{"formula": "an isolated pair of neutral F and Rb atoms", "case": "lowest electronic state found, relative to the separate atoms", "xc": "scalar-relativistic ωB97M-V", "remark": "not checked against measurements", "interaction energy (0.15 Å apart) [eV]": 11004.4, "interaction energy (0.2 Å apart) [eV]": 6431.5, "interaction energy (0.25 Å apart) [eV]": 4100.8, "interaction energy (0.3 Å apart) [eV]": 2699.8, "interaction energy (0.35 Å apart) [eV]": 1838.2, "interaction energy (0.4 Å apart) [eV]": 1293.4}
{"formula": "bare (111) face of copper", "case": "reaction [C5H9O2]* + Ru(tmm)(CO)3 → [C5H9O2]Ru(tmm)(CO)2* + CO (Ru(tmm)(CO)3 = tricarbonyl(trimethylenemethane)ruthenium) at a full inhibitor layer of pivalic acid (bound by tBuCOOH → C5H9O2* + ½ H2; 3.4 per nm²), 1.48 nm² periodic slab model", "xc": "rev-vdW-DF2//r2SCAN+rVV10", "remark": "not checked against measurements", "reaction energy (from the separated reactants to the adsorbed products) [eV]": 1.36, "reaction energy (from the separated reactants to the separated products) [eV]": 2.24}
{"formula": "amorphous SiO₂ with 4.1 OH/nm²", "case": "inhibitor layer of (3-aminopropyl)triethoxysilane (bound by APTES + H* → SiC7H18NO2* + C2H6O), 1.45 nm² periodic slab model", "xc": "rev-vdW-DF2//r2SCAN+rVV10", "remark": "r2SCAN+rVV10 missed its lab check on layers' densities and losses; one patch of a glass that a learned potential made; the slab has a lower form", "reaction energy per added molecule (from 0 to 0.7 per nm²) [eV]": -1.33, "reaction energy per added molecule (from 0.7 to 1.4 per nm²) [eV]": -1.19, "reaction energy per added molecule (from 1.4 to 2.1 per nm²) [eV]": -0.05}
{"formula": "C-type (bixbyite) Y₂O₃(111) without adsorbates", "case": "surface Y atom (bonded to 6 O; 1.0 Å below the surface's top heavy atom; one of 4 alike)", "xc": "HSE06 ΔSCF on r2SCAN+rVV10 geometries", "remark": "its lab check passed, but had no case like this; less sure for a transition metal in a compound", "core-level Y 3d5/2 binding-energy shift (relative to the substrate's own line) [eV]": -0.37}
{"formula": "gas-phase reaction InEt2(hmds) + H2O → InEt(hmds)(OH) + C2H6", "case": "hmds: bis(trimethylsilyl)amido", "xc": "ωB97M-V//PBE0-D3(BJ)", "remark": "not checked against measurements", "reaction enthalpy at 298 K [kJ/mol]": -59.6, "Gibbs energy of reaction at 298 K and 1 bar [kJ/mol]": -61, "Gibbs energy of reaction at 500 K and 1 bar [kJ/mol]": -63, "Gibbs energy of reaction at 700 K and 1 bar [kJ/mol]": -65}
{"formula": "HfZrO4", "sg": "P21", "case": "interstitial H, an ordered alloy", "xc": "r2SCAN with HSE06 band edges", "remark": "a lower state may be missing; the carriers may be the host's own; a further charge may be stable", "highest stable charge [e]": 1, "lowest stable charge [e]": -1}
{"formula": "Cl on O's site in amorphous InGaZnO4", "case": "at an O site originally bonded to Ga at 1.83 Å, Ga at 1.85 Å, Zn at 1.96 Å, Fermi level at the conduction band minimum, against ½Cl2 and ½O2", "xc": "r2SCAN meta-GGA", "remark": "a learned potential made the glass; not checked against measurements; one site in one model; in a larger cell the conduction band may take its electrons; the ion has left its site, so it's more like an interstitial near a neutral vacancy", "formation energy (charge -1) [eV]": 3.41}
{"formula": "[Ga(C₄H₅NO₄)(H₂O)₃]⁺ in aqueous solution", "case": "octahedral, singlet, ligand bound by 1 amine N and 2 carboxyl O; ligand, in any protonation state: iminodiacetate", "xc": "ωB97M-V/SMD//B3LYP-D4 with no outer waters", "lowest Wiberg bond order from Ga to the ligand's carboxyl O": 0.46, "highest Wiberg bond order from Ga to the ligand's carboxyl O": 0.47, "Wiberg bond order from Ga to the ligand's amine N": 0.39, "lowest Wiberg bond order from Ga to water": 0.36, "highest Wiberg bond order from Ga to water": 0.39}
{"formula": "a-InGaZnO (In:Ga:Zn = 3:1:1)", "case": "O atom (bonded to 2 In and 1 Ga; 2.82 Å from the defect) at an O vacancy (charge 0; the missing O was bonded to 3 In; nearest metals In at 1.7 Å, In at 1.8 Å, In at 2.2 Å, In at 3.2 Å and Ga at 3.6 Å)", "xc": "r2SCAN meta-GGA", "remark": "such values missed their lab check; a learned potential made the glass", "quadrupole coupling C_Q of ¹⁷O [MHz]": 3.90, "field-gradient asymmetry η": 0.74}
{"formula": "CH₃N(CH₂)CH₂CHN(C)CH₃* → CH₃N(C)CHCH₂N(CH₂)CH₂* + H* on Al/Co-terminated CoAl(110)", "xc": "rev-vdW-DF2", "remark": "this method missed its lab check", "activation barrier from the adsorbed reactant [eV]": 0.65}
{"formula": "oxygen vacancy close to the interface between amorphous Al₂O₃ and (-201) β-Ga₂O₃", "case": "interface 2, depth 5.4 Å into a-Al₂O₃, 3 aluminum neighbors", "xc": "HSE06 hybrid DFT", "remark": "one site in one model", "net spin moment (charge state 0) [μB]": 0.00, "shortest distance across the vacancy, Al-Al (charge state 0) [Å]": 2.63}
{"formula": "amorphous In-Zn oxide (In:Zn = 5:1)", "case": "In atom (bonded to 5 O at 2.07 to 2.28 Å), defect-free, quenched sample 2", "xc": "HSE06 on r2SCAN geometries", "remark": "such values missed their lab check, which had only other elements; a learned potential made the glass", "quadrupole coupling C_Q of ¹¹⁵In [MHz]": 93}
{"formula": "amorphous In-Ga-Zn oxide (In:Ga:Zn = 2:2:1)", "case": "O atom (bonded to 2 In and 2 Ga; 3.51 Å from the defect) at interstitial H (charge +1; as a hydroxyl; nearest metals Ga at 2.4 Å, Ga at 2.4 Å, In at 2.9 Å, In at 3.1 Å and Ga at 3.1 Å)", "xc": "LAK on r2SCAN geometries", "remark": "such values missed their lab check; a learned potential made the glass", "quadrupole coupling C_Q of ¹⁷O [MHz]": 3.30}
{"formula": "a-Si:H with 10 at.% H (H₁₂Si₁₀₈ model)", "case": "reaction Si-Si + HF → Si-F + H-Si of one molecule with one Si-Si bond, one Si–Si bond (2.49 Å) chosen for a low-lying TS, with 4 Si around the attacked atom and 4 Si around the leaving atom, whose other bonds lie at 82°, 111° and 132° to it", "xc": "r2SCAN+rVV10", "remark": "barely checked against measurements; a learned potential made the glass; other bonds change too; some cells of the glass have a lower form; probably about 0.2 eV too low, to judge by coupled cluster on molecules; the highest of 2 saddles", "transition-state energy (relative to the free gas and the empty glass) [eV]": 0.58}
{"formula": "N-substituted anatase TiO₂ with 2 of the O atoms replaced and 1 removed in every 16 formula units", "case": "minimum-energy configuration among those sampled, fully optimized, Pm symmetry, axes as in undistorted anatase, ordered a ≤ b", "xc": "DFT-LDA", "remark": "the same calculation in r2SCAN+rVV10 missed its lab check", "soft-mode frequency along a [cm-1]": 257, "soft-mode frequency along b [cm-1]": 255, "soft-mode frequency along c [cm-1]": 337, "soft-mode share of the ionic permittivity along a": 0.36, "soft-mode share of the ionic permittivity along b": 0.40, "soft-mode share of the ionic permittivity along c": 0.43}
{"formula": "electron-attachment-induced cleavage of vapor-phase FeO(OH)₂ into neutral Fe(OH)₂ and the atomic oxygen anion", "xc": "PBE0-D3(BJ)//ωB97X-D3(BJ)", "remark": "not checked against measurements; the double hybrid and the other functionals disagree", "thermochemical threshold energy at 0 K [eV]": 1.39}